monoclinic HfO₂, Si–S complex (Si_Hf–S_O) / HSE (remark: some electrons of S_O–Si_Hf(-2) may be the host's own; a level of S_O–Si_Hf may be missing) / net magnetic moment of the defect with charge -2: 0 μ_B